DFT results

Crystal	Space group	Case	Functional	Remark	Result
perovskite BaZrO3 with 2 Nb for Zr and 1 Ba vacancy in 8 formula units	-	lowest arrangement found, stress-free, space group R-3m, pseudocubic axes a ≤ b ≤ c	DFT-PBEsol	the same calculation in r2SCAN+rVV10 missed its lab check	a-axis soft-mode frequency 68 cm⁻¹; wavenumber of the soft transverse optical phonon polarised along b 68 cm⁻¹; ω_soft (E ∥ c) 68 cm⁻¹; fraction of the a-axis ionic permittivity due to the soft mode 0.22; relative weight of the soft mode in the phonon part of the permittivity (E ∥ b) 0.22; soft-mode fraction of the ionic dielectric constant along c 0.22
WO₂Cl on Si-terminated tetragonal WSi₂(112) with 12.9 preadsorbed O atoms per nm²	-	slab cell with a surface area of 1.24 nm²	r2SCAN+rVV10//rev-vdW-DF2	the same calculation in rev-vdW-DF2 missed its lab check on clean surfaces; the surface itself rearranges; the layer rearranges into a higher form than its reference, and a lower one may exist; may include a further rebuilding of the surface	adsorption energy ΔE_ads (exothermic negative) -4.02 eV; adsorption energy relative to that on the clean surface (positive = destabilized) 1.22 eV
Cl adatom on Mo-precovered, Si-terminated Mo₃Si(110) (17.7 Mo/nm²)	-	slab cell with a surface area of 1.35 nm²	optB88-vdW//rev-vdW-DF2	the same calculation in rev-vdW-DF2 missed its lab check on clean surfaces	adsorption energy ΔE_ads (exothermic negative) -5.15 eV; adsorption energy relative to that on the clean surface (positive = destabilized) -1.84 eV
SiO₂ on polar GaN surfaces	-	Ga atom (bonded to 2 N at 1.89 to 1.95 Å and 2 O at 1.96 to 2.00 Å; 2.0 Å from the defect's centre; 0.8 Å into the GaN from the interface at the Ga face (0001) of GaN) at an N vacancy (charge +1; 1.3 Å into the GaN from the interface at the Ga face (0001) of GaN) in a stack	hybrid DFT (HSE06)	one small model of the interface; atoms move off their sites	ground-state intrinsic atomic orbital charge q_IAO of Ga 1.04 e
monoclinic ZrO₂	-	substitutional Cl impurity at the O site adjacent to a substitutional Mg impurity at the Zr site, charge 0, spin 1/2, on the O site with 3 Zr at a mean 2.09 Å, about C1 symmetry, nucleus: Cl with 1 Mg at 2.34 Å, 3 Zr at 2.49 to 3.26 Å and 1 O at 2.50 Å, part of the defect, 2.5 Å from the atom with the most spin	DD-PBE0 on HSE06 geometries	this charge is never the stable one; the isotropic part lacks core polarization	³⁵Cl isotropic hyperfine coupling constant 47.0 MHz; anisotropic ³⁵Cl hyperfine parameter b (A∥ = a + 2b) 21.2 MHz
Ag(111) surface carrying 6.9 adsorbed sulfur atoms per nm², with no termination before adsorption	-	reaction S(g) → S(surface), 0.86 nm² slab cell	RPBE//r2SCAN+rVV10	r2SCAN+rVV10 missed its lab check; a rebuilt layer, which a real surface needn't reach	cumulative average reaction energy up to this coverage, starting from zero -3.09 eV
reaction Al(C₂H₅)(CH₃O)* → Al(CH₃O)* + C₂H₅* on Al-terminated D0₂₃-ZrAl₃(110)	-	-	rev-vdW-DF2	this method puts whole depositions too far uphill	reaction energy at infinite separation of the adsorbed species 0.72 eV
interstitial H in amorphous In-Mg-Zn oxide (In:Mg:Zn = 3:1:2)	-	charge -1, with H bonded to In at 1.88 Å, In at 2.07 Å, and 2.57 Å from the nearest O	DFT (r2SCAN)	a learned potential made the glass; this method's wavenumbers just missed their lab check	highest-frequency H vibrational mode (harmonic) 1353 cm⁻¹; QTAIM charge of H -0.47 e
cubic diamond (C)	-	substitutional Fe, q = +1, S = 1/2, near-D2d symmetry	hybrid DFT (HSE06)	-	total net spin on carbon atoms -0.23 electrons; total net spin on iron atoms 1.23 electrons
reaction of W(CH₃O)Br₄ with CH₃OH to form W(CH₃O)₂Br₃ and HBr in the gas phase	-	-	ωB97X-D3(BJ)	-	ΔS‡ (298 K, 1 bar, doublet path, vs. separated reactants) -179.1 J/(mol K); ΔZPE‡ (doublet, relative to separated reactants) -8.4 kJ mol⁻¹
amorphous In-Ga-Zn oxide (In:Ga:Zn = 1:4:1)	-	Ga atom (bonded to 4 O; 3.86 Å from the defect) at interstitial H (charge -1; as a hydroxyl; nearest metals Ga at 2.4 Å, Ga at 2.5 Å, Ga at 2.6 Å, Ga at 3.0 Å and In at 3.1 Å)	DFT (r2SCAN)	such values missed their lab check; a learned potential made the glass; metals trap two of the electrons, and in HSE06 such forms are almost never as stable as charge +1	quadrupole interaction constant C_Q of the ⁷¹Ga nucleus 6.7 MHz; ηQ 0.10
β-Ga₂O₃	C2/m, No. 12	substitutional Ca impurity at the Ga site adjacent to a substitutional F impurity at the O site, charge +1, spin 1/2, on the O site with 3 Ga at a mean 1.91 Å and the Ga site with 6 O at a mean 2.00 Å, about C1 symmetry, nucleus: Ca with 5 O at 2.13 to 2.31 Å and 1 F at 2.24 Å, part of the defect, 2.31 Å from the atom with the most spin	hybrid DFT (HSE06)	the isotropic part lacks core polarization	isotropic hyperfine coupling constant a_iso of ⁴³Ca 2.21 MHz; anisotropic ⁴³Ca hyperfine constant b (A∥ = a + 2b) -0.48 MHz
the reaction 2 Ru(Me-amd)2(CO)2(g) + Si3H8(g) → Ru2Si3(s) + 4 CH3NCCH2(g) + 4 HCN(g) + 4 CO(g) + 10 H2(g)	-	Me-amd: N,N'-dimethylacetamidinate	ωB97M(2) with measured sublimation enthalpies and rev-vdW-DF2's formation energy of the solid	the same calculation in ωB97M-V missed its lab check	reaction enthalpy ΔH at T = 298 K 11.16 eV
CHCF* → CCF* + H* on Ir(100)	-	-	harmonic transition-state theory on rev-vdW-DF2	this method missed its lab check on barriers	log10(kf/s⁻¹) at 200 °C 2.2; log10(kf/s⁻¹) at 300 °C 4.2; log10(kf/s⁻¹) at 400 °C 5.6; log10 of the reverse rate constant in s⁻¹ at 300 °C, per site at unit coverages 6.9; log10 of the fraction of gas-phase collisions with the surface that lead to reaction at 300 °C 0.0
Sn_6 on ML 1T-SnS₂	-	putative global minimum, unreacted with the surface	DFT-PBEsol	the same calculation in r2SCAN+rVV10 missed its lab check; the program warned about an electronic state	per-atom atomization energy of the supported cluster, to free atoms and the bare surface 3.07 eV
c-BN	-	substitutional Rh impurity at the B site	DD-RSH-CAM	less sure for a partly filled d or f shell	E(+/2+) - E_VBM 1.50 eV; E_CBM - E(+/2+) 5.04 eV; E(0/+) - E_VBM 2.71 eV; E_CBM - E(0/+) 3.83 eV; E(-/0) - E_VBM 3.66 eV; E_CBM - E(-/0) 2.88 eV
the fourth transition state in the aqueous cleavage of the Si-O bond of SiF3-OSn(OH)3 (a cluster model of a silicate of Sn) by HF	-	3 further explicit waters, etchant at 1 mol/L, associative path; at this point: Si-O breaks and H transfer	ωB97M-V/SMD//B3LYP-D4	-	Wiberg bond index of the Si–O bond to the leaving group 0.08; net atomic charge of the silicon centre from intrinsic atomic orbitals 2.04 e; leaving-oxygen IAO charge -0.91 e
CuAu-I ordered InGaAs2	P-4m2	Br migration by the interstitial mechanism, an ordered alloy, path: the lowest for long-range travel within one plane, charge -1	DFT-PBEsol	not checked against measurements	lowest principal value of the elastic dipole difference, saddle point minus orientation-averaged ground state (positive = expansive) -2.6 eV; middle principal value of the elastic dipole difference between the transition state and the orientational average of the ground state, positive for expansion 0.9 eV; largest principal value of the saddle-point elastic dipole tensor relative to the orientationally averaged ground-state dipole tensor (positive for lattice expansion) 11.3 eV
Sb_1 on W(100)	-	-	transition-state theory on PBEsol with r2SCAN+rVV10's prefactor	the same calculation in r2SCAN+rVV10 missed its lab check on barriers	k_hop,2 per path, second-easiest direction (T = 25 °C) 6.6e-13 s⁻¹; k_hop,2 per path, second-easiest direction (T = 100 °C) 6.3e-08 s⁻¹; k_hop,2 per path, second-easiest direction (T = 250 °C) 0.029 s⁻¹; k_hop,2 per path, second-easiest direction (T = 400 °C) 41 s⁻¹
one F atom on freestanding h-BN monolayer with a 4-atom nanopore (one N and its 3 nearest neighbours missing)	-	-	r2SCAN+rVV10	r2SCAN+rVV10 missed the one such barrier measured; bonds of the sheet break open; a lower site may be missing; only between two bound sites, not for getting free; leaving the opening costs more	energy barrier for passing through the sheet from the landing site 0.51 eV
face-centered cubic Au	-	substitutional Zr	DFT-PBEsol	this method missed its lab check	one third of the trace of the isotropic elastic dipole tensor, Tr(P)/3 (positive if the defect expands the lattice) 3.9 eV
the reaction Rh(C2H4)2(acac)* → Rh(CH3C(O)CHC(CH2)O)(C2H4)2* + H* on Rh(211) precovered with 7.9 O per nm²	-	1.78 nm² cell, acac: acetylacetonate	optB88-vdW//rev-vdW-DF2	the same calculation in rev-vdW-DF2 missed its lab check on clean surfaces' barriers; the surface itself rearranges; it binds differently on the clean surface	transition-state destabilization relative to the clean surface, both energies referenced to the gas (positive = less stable) 2.03 eV
unsaturated bond on a Si atom bonded to three O atoms, close to the interface of SiO₂ on Si₀.₇₅Ge₀.₂₅(001) strained to match Si	-	3.6 Å into the amorphous SiO2 from interface 2, total charge 0, reaction: Si-H + H2S → Si-SH + H2	hybrid DFT (HSE06)	one path at one site in one model; not checked against measurements	forward energy barrier 1.78 eV
wurtzite AlN	-	substitutional Zr impurity at the Al site adjacent to a substitutional Zr impurity at the Al site, charge +1, spin 1/2, about Cs symmetry, nucleus: Al with 4 N at 1.86 to 1.90 Å, 3.15 Å from the atom with the most spin, mean of 2 alike	hybrid DFT (HSE06)	the isotropic part lacks core polarization	a_iso(²⁷Al) 13.3 MHz; ²⁷Al dipolar hyperfine coupling b (A∥ = a_iso + 2b) 0.76 MHz
MgO	Fm-3m	B on Mg's site next to Sc on Mg's site, charge +1, Cs symmetry, local vibrational mode: the 2nd highest of 3	RPBE at r2SCAN's lattice	its lab check passed, but had no case like this	ω_harm 775 cm⁻¹
gas-phase dissociative electron attachment e⁻ + Ru(NH2)(hfac)(CO)2 → Ru(hfac)(CO)2⁻ + NH2	-	hfac: hexafluoroacetylacetonato	B2GP-PLYP-D3(BJ)//ωB97X-D3(BJ)	not checked against measurements	thermochemical threshold at 0 K -0.85 eV
V_N + H near the Al₂O₃/Al₀.₂₅Ga₀.₇₅N(0001) interface	-	d = 1.5 Å into Al₀.₂₅Ga₀.₇₅N, interface 1: Ga-polar Al₀.₂₅Ga₀.₇₅N(0001)/Al₂O₃	DFT (r2SCAN)	one site in one model; a metastable level in HSE06; includes a wider rearrangement of the stack; the same calculation in HSE06 missed its lab check	thermodynamic charge transition level ε(+1/0) referenced to the Al₀.₂₅Ga₀.₇₅N valence band maximum 1.40 eV
amorphous Al2O3 on amorphous SiO2	-	O atom (bonded to 3 Al at 1.83 to 1.87 Å; 2.4 Å from the defect's centre; 4.7 Å into the amorphous Al2O3 from the interface) at an O vacancy (charge +2; 3.7 Å into the amorphous Al2O3 from the interface) in a stack	HSE06 ΔSCF	atoms' shifts narrowly missed their lab check; one small model of the interface; includes a wider rearrangement of the stack	O 1s core-level shift with respect to the mean binding energy in the interior of a-Al₂O₃ without the defect 0.62 eV
indium gallium oxide (amorphous, 1 In per 2 Ga)	-	O atom (neighbours Ga at 1.85 Å (which has 4 O), Ga at 1.87 Å (4 O), Ga at 2.01 Å (5 O); 1.96 Å from the defect) at an O vacancy with one H 3.4 Å away (charge +1; as H on metal; the missing O was bonded to 1 In and 3 Ga; the metals nearest to the vacant site are Ga at 1.8 Å, Ga at 2.0 Å, Ga at 2.2 Å, In at 2.7 Å and Ga at 3.3 Å)	LAK ΔSCF on r2SCAN geometries	not checked against measurements; a learned potential made the glass; without the cell's charged background, about 0.2 eV higher per unit of positive charge	O 1s XPS binding energy shift vs. the mean over O atoms in the defect-free film 0.72 eV
theta-Al2O3	C2/m	F on O's site next to N on O's site, charge +1, spin 1/2, on the O site with 3 Al at a mean 1.83 Å and the O site with 3 Al at a mean 1.79 Å, about C1 symmetry, nucleus: O with 3 Al at 1.76 to 1.90 Å, 2.62 Å from the atom with the most spin	PBEsol on HSE06 geometries	-	¹⁷O isotropic hyperfine coupling constant -18.8 MHz; ¹⁷O anisotropic hfi parameter (A∥ − a)/2 -13.5 MHz; ¹⁷O CQ 2.32 MHz; site spin magnetisation (Voronoi-cell integration) 0.082 electrons
the gas-phase dissociation YCl2(NiPr2) → YCl(NiPr2) + Cl	-	-	r2SCAN-D4//ωB97X-D3(BJ)	not checked against measurements	bond dissociation energy at 0 K 5.42 eV
Ti₅Si₃	P6₃/mcm, No. 193	helium trapped by the titanium vacancy, lowest among symmetry-inequivalent Ti sites, He coordinated by 8 Ti + 6 Si, incl. vacancy formation, μ(He) from gaseous He, μ(Ti) from elemental Ti	PBEsol on rescaled r2SCAN geometries	not checked against measurements	dissolution energy neglecting zero-point vibrations 4.29 eV; impurity solution energy after r2SCAN zero-point correction 4.37 eV